HfPdAu [I4mm] by DFT-r2SCAN => root-mean-square Fermi velocity 6.57 10⁵ m/s, plasma frequency along a 4.83 eV, plasma frequency along b 4.83 eV, plasma frequency along c 4.07 eV
orthorhombic MgO₅Zn₄ [Cmc2₁, no. 36] by DFT-HSE06 => computed band gap 3.01 eV [measured: Zn0.8Mg0.2O (alloy, wurtzite, P63mc): optical gap = 3.75 eV (film, 300 K, nominal composition, Mg fraction 0.1725 by EDX, Tauc plot of absorption)]
tetragonal BiIn₂K₂Sb [P4/nmm, no. 129] by DFT-PBEsol => computed band gap 0.00 eV
La2BiO2 [Ibam], (213) surface by DFT-r2SCAN => ionization potential 3.11 eV